MnTiCu (P4/nmm) by r2SCAN => heat of formation 0.20 eV/atom